Q: What does DFT (r2SCAN) give for YSc2ZrSb2 (I4mm)?
A: The mean imaginary dielectric constant ε₂ due to interband transitions at wavelengths of 800 to 2500 nm is 21.

Q: What does r2SCAN+U shifted to the HSE06 gap give for MnSnTeO₆ (#150)?
A: The long-wavelength refractive index is 1.95, the electronic dielectric constant is 3.81, the n at 589 nm is 2.00, the birefringence in the long-wavelength limit is 0.036, the Δn at 589 nm is 0.035 and the direct absorption onset at α = 1 μm⁻¹ is 3.11 eV.

Q: What does DFT (r2SCAN) give for NaZn₄P₃ (#166)?
A: The calculated minimum direct band gap is 1.16 eV.

Task: estimate the hybrid DFT (HSE06) result for C18H14N2O4S (P-1).
Answer: calculated electronic band gap 3.9 eV

Q: What does DFT (r2SCAN) give for MgHf₂Zn₂ (#127)?
A: The R at λ = 450 nm is 53 %, the R at λ = 550 nm is 59 %, the R at λ = 633 nm is 60 % and the R at λ = 650 nm is 60 %.

Q: What does DFT (r2SCAN) give for Sr₅Ge₂Sb (#140)?
A: The elastic tensor component C11 is 74.5 GPa, the elastic tensor component C12 is 17.0 GPa, the elastic tensor component C13 is 20.1 GPa, the elastic tensor component C33 is 51.6 GPa, the elastic tensor component C44 is 28.0 GPa and the elastic tensor component C66 is 29.5 GPa.

Task: estimate the r2SCAN+U result for Fe₂(SeO₄)₃ (#14).
Answer: total magnetic moment per atom 0.0 μB per atom

Q: What does r2SCAN shifted to the HSE06 gap + spin-orbit coupling give for GeSb₂Se₄ (#166)?
A: The calculated absorption edge offset above Eg is 0.32 eV, the direct absorption onset at α = 10 μm⁻¹ is 1.16 eV, the direct contribution to the absorption coefficient at 589 nm is 74 per μm and the ideal solar cell efficiency for a 0.5 μm thick absorber with direct absorption only is 5.5 %.